Calculated properties

tetragonal SnIn4 (P4/nbm)
functional: HSE06
DOS near E_F (about ±0.2 eV): 0.429 states/eV per atom

NiCu2Al (I-4m2), (100) surface, 3.6 Å film
functional: HSE06
DOS near E_F (about ±0.2 eV): 0.396 states/eV per atom

PtCu4 (I4/m), (001) surface, 5.5 Å film
functional: HSE06
DOS near E_F (about ±0.2 eV): 0.284 states/eV per atom

monoclinic Nb2PtS4Se2 (C2/m), nanosheet, 1 layer
functional: rVV10
DOS near E_F (about ±0.2 eV): 0.194 states/eV per atom